4H-SiC (P63mc), Al on C's site, 4H polytype, hexagonal (h) C site, charge +4, 1 unpaired electron, Al relaxed off the site, like an interstitial beside a vacancy
functional: DFT-HSE06
remark: rough, as its electronic state depends on the k-points
on-site force constant of Al along the softest direction: 14.4 eV/Å²
Al self-force constant in the principal direction of intermediate stiffness: 21.5 eV/Å²
on-site force constant of Al along the stiffest direction: 22.8 eV/Å²